First-principles data

Within PBE+D3(BJ), NiNb2S5 (space group Cmcm) is found to have a lattice constant a of 3.352 Å, a lattice constant b of 11.88 Å, a lattice constant c of 15.03 Å, a density of 4.493 g/cm³, a mean distance to the nearest neighbour of 2.333 Å and a mean spacing of the layers of 5.938 Å.
SnGeSi4 (space group P-1) was studied in PBEsol, where its lattice constant a equals 6.905 Å, its lattice constant b equals 6.911 Å, its lattice constant c equals 6.920 Å, its density equals 3.736 g/cm³, its mean distance to the nearest neighbour equals 2.392 Å and its mean distance from Sn to its 4 nearest neighbours equals 2.591 Å.
Within PBE, Au on the Cd site (AuCd) in CdZn2S3 (space group No. 119) (sublattice concentration 1/5) is found to have a lattice constant a of 3.916 Å, a lattice constant c of 17.08 Å, a mean distance from the doped site to its 4 nearest neighbours of 2.489 Å and a change in volume per atom of -0.883 %.
PtNiCu2 (space group Cm) was studied in PBEsol, where its lattice constant a equals 8.474 Å, its lattice constant b equals 2.648 Å, its lattice constant c equals 4.422 Å, its density equals 13.00 g/cm³, its mean distance to the nearest neighbour equals 2.535 Å and its β of the conventional cell equals 101.3 °.
platinum dibismuthide (PtBi2) (space group No. 139) was studied in PBEsol, where its lattice constant a equals 3.389 Å, its lattice constant c equals 12.72 Å, its density equals 13.94 g/cm³, its mean distance to the nearest neighbour equals 2.956 Å and its shortest distance between two atoms equals 2.956 Å. In experiments on PtBi2 (pyrite, Pa-3), the density is 13.526 g/cm³ (298 K).
Within PBEsol, In on the Al site (InAl) in cadmium aluminum sulfide (CdAl2S4) (space group No. 141) (sublattice concentration 1/8) is found to have a lattice constant a of 7.306 Å, a lattice constant c of 10.31 Å, a mean distance from the doped site to its 6 nearest neighbours of 2.591 Å and a change in volume per atom of 2.160 %.
Within PBE, ReMoO6 (space group No. 99) is found to have a lattice constant a of 5.344 Å and a lattice constant c of 3.851 Å.
Within PBE, Cu on the Co site (CuCo) (next to 8 Co and 4 Ta) in ordered Ta0.5Nb0.5Co3 (space group No. 123) (dopant: Cu, 4.17%) is found to have a lattice constant a of 3.652 Å, a lattice constant c of 7.220 Å, a mean distance from the doped site to its 12 nearest neighbours of 2.593 Å and a change in volume per atom of 0.470 %.
Within PBE, MgCdSe2 (space group P3m1) is found to have a lattice constant a of 4.321 Å, a lattice constant c of 7.012 Å, a density of 4.315 g/cm³, a mean distance to the nearest neighbour of 2.622 Å and a shortest distance between two atoms of 2.603 Å.
Within PBE, ScAlAs2 (space group R-3m) is found to have a lattice constant a of 3.806 Å and a lattice constant c of 18.84 Å.
Li substituting for Zn (site 2 of 3) in 6H-ZnS (space group P63mc) (1 in 18) was studied in PBEsol, where its lattice constant a equals 3.788 Å, its lattice constant c equals 18.59 Å, its mean distance from the doped site to its 4 nearest neighbours equals 2.356 Å and its change in volume per atom equals -0.106 %.
A (10-10) film of NiTe2 (about 10 Å thick) was studied in PBEsol, where its lattice constant a equals 3.828 Å, its lattice constant b equals 5.151 Å and its mean distance to the nearest neighbour equals 2.501 Å.
Cu on the Si site (CuSi) (next to 3 Ni and 6 Pd) in PdNiSi (space group No. 157) (sublattice concentration 1/9) was studied in LDA, where its lattice constant a equals 6.005 Å, its lattice constant c equals 3.457 Å, its mean distance from the doped site to its 9 nearest neighbours equals 2.502 Å and its change in volume per atom equals 0.067 %.
Within PBE, a sheet of BiInSe3 (under -0.8% of biaxial strain in its plane) is found to have a lattice constant a of 4.068 Å and a height between the outermost atoms of 6.769 Å.
Within PBEsol, N on the C site (NC) in ScTaC2 (space group No. 166) (sublattice concentration 1/14) is found to have a lattice constant a of 3.166 Å, a lattice constant c of 15.73 Å, a mean distance from the doped site to its 6 nearest neighbours of 2.253 Å and a change in volume per atom of -0.443 %.
TiTaSi2 (space group No. 166) was studied in r2SCAN, where its lattice constant a equals 3.599 Å and its lattice constant c equals 17.82 Å.